Simulation summary

With a mean-field microkinetic model on RPBE//rev-vdW-DF2 (worse than guessing on published processes), we obtain for thermal ALD Mo on Mo(110), pulse sequence MoF5 → 1,3-cyclohexadiene (doses: 10 Pa for 2 s then 100 Pa for 10 s, with 5 s purges, chd: 1,3-cyclohexadiene) (remark: this model missed its lab check; no growth of Mo; that may be false, as this functional puts deposition too far uphill) a net Mo GPC at 100 °C of 0.00 atoms/nm², a net Mo GPC at 200 °C of 0.00 atoms/nm² and a net Mo GPC at 300 °C of 0.00 atoms/nm².

With r2SCAN+rVV10, we obtain for the etch step Cl(g) → Cl (on the site's own Si), with none of the surface's bonds parted (the first reaction of Cl• near the Si-Si back bond of (*Si)3SiCl) on Si(111) covered by 1 ML H (one per top Si atom) (1.15 nm² supercell) (remark: its electronic state is in doubt) a Si-Cl distance of the newly formed bond in the product of 2.20 Å.